{"formula": "amorphous In-Zn oxide (In:Zn = 1:2)", "case": "O atom (bonded to 2 In and 2 Zn; 2.92 Å from the defect) at an O vacancy (charge 0; the missing O was bonded to 3 Zn; nearest metals Zn at 1.5 Å, Zn at 1.7 Å, Zn at 1.7 Å, Zn at 2.9 Å and Zn at 3.2 Å)", "xc": "r²SCAN", "remark": "not checked against measurements; a learned potential made the glass; with the core hole its sign may differ", "O 1s binding energy shift in the initial-state approximation, relative to the O mean in the pristine film [eV]": 0.15, "initial-state ΔBE(O 1s) vs. the same atom without the defect [eV]": 0.09}
{"formula": "amorphous InGaZnO4", "case": "O atom (bonded to 2 Ga and 1 Zn; 2.73 Å from the defect) at an O vacancy with one H 2.6 Å away (charge -1; as H on metal; the missing O was bonded to 1 In, 1 Ga and 1 Zn; the metals nearest to the vacant site are In at 1.5 Å, Ga at 1.6 Å, Ga at 2.6 Å, Ga at 3.5 Å and Ga at 3.6 Å)", "xc": "r²SCAN", "remark": "not checked against measurements; a learned potential made the glass; the structure isn't a minimum in HSE06; metals trap two of the electrons, and in HSE06 such forms are almost never as stable as charge +1; without the cell's charged background, about 0.2 eV higher per unit of positive charge; with the core hole its sign may differ", "O 1s binding energy shift in the initial-state approximation, relative to the O mean in the pristine film [eV]": -0.38, "initial-state ΔBE(O 1s) vs. the same atom without the defect [eV]": -0.66}
{"formula": "amorphous In-Ga oxide (In:Ga = 1:2)", "case": "O atom (bonded to 2 In and 2 Ga; to 1 In and 2 Ga without the defect; 2.23 Å from the defect) at an O vacancy (charge +2; the missing O was bonded to 3 Ga; nearest metals Ga at 2.0 Å, Ga at 2.1 Å, Ga at 2.2 Å, In at 3.2 Å and Ga at 3.7 Å)", "xc": "r²SCAN", "remark": "not checked against measurements; a learned potential made the glass; includes a lasting rearrangement of the glass; without the cell's charged background, about 0.2 eV higher per unit of positive charge; with the core hole its sign may differ", "O 1s binding energy shift in the initial-state approximation, relative to the O mean in the pristine film [eV]": 0.78, "initial-state ΔBE(O 1s) vs. the same atom without the defect [eV]": 0.61}